{"compound": "Ni₄S", "system": "(001) surface slab, thickness of about 10 Å, with substitution of the outermost Ni by Mn", "method": "r2SCAN", "net magnetization [Bohr magnetons per atom]": 0.97}